Mo₅WTiTa (space group P4₂/mmc) | r²SCAN | DOS within ~0.4 eV of E_F: 0.626 states/eV per atom | excess enthalpy over a mechanical mixture of P42/mmc TaW₂Mo₅ and P42/mmc TaTi₂Mo₅: -35.31 meV atom⁻¹
Ir₃Ti (space group P6₃/mmc), (101̄0) facet, slab thickness = 9.5 Å | r²SCAN (remark: doubtful) | DOS within ~0.2 eV of E_F: 0.844 states/eV per atom